Simulation summary

formula	system	theory	remark	core-level Ga 2p binding-energy shift (relative to its element's mean in the defect-free film, mean over 16 sites) [eV]	core-level Ga 2p binding-energy shift (relative to its element's mean in the defect-free film, lowest of 16 sites) [eV]	core-level Ga 2p binding-energy shift (relative to its element's mean in the defect-free film, highest of 16 sites) [eV]	scatter (1σ) of the core-level Ga 2p binding-energy shift (over 16 sites) [eV]	core-level Ga 2p binding-energy shift (relative to its element's mean in the defect-free film, mean over the 8 sites where it's bonded to 4 O) [eV]	core-level Ga 2p binding-energy shift (relative to its element's mean in the defect-free film, mean over the 7 sites where it's bonded to 5 O) [eV]
a-InGaZnO4	random atom, no defects introduced	HSE06 ΔSCF on r²SCAN geometries	not checked against measurements; a learned potential made the glass	0.06	-0.28	0.67	0.26	0.09	0.01